Simulation summary

VMn4Co10Si5 (R-3m) by r2SCAN meta-GGA -> net magnetic moment μ 1.15 μB/atom
La7Cu3 (P63mc) by r2SCAN meta-GGA -> net magnetic moment μ 0.00 μB/atom
MnP3 (Pnma) by r2SCAN meta-GGA -> net magnetic moment μ 0.00 μB/atom
tetragonal Cl$_5$FeFr$_3$ (I4/mcm) by r2SCAN+U+rVV10 -> net magnetic moment μ 0.44 μB/atom